Compound	Space group	Functional	Shear modulus μ [GPa]	Modulus of elasticity in tension [GPa]
VMg4O5	#12	r2SCAN+U	129	310
CuScInS4	Imma	r2SCAN+rVV10	24	65